First-principles data

## monoclinic Sc6N5 in C2/m, (110) surface, t_film = 4.5 Å
r²SCAN results
WF: 3.02 eV

## hexagonal Mg14MnGa in P-6m2
SCAN results
density of states N(E) averaged over approximately EF ± 0.4 eV: 0.369 states/eV per atom
spin polarization ratio near the Fermi energy: -14.56 %
highest spin magnetic moment among all atomic sites: 4.127 Bohr magnetons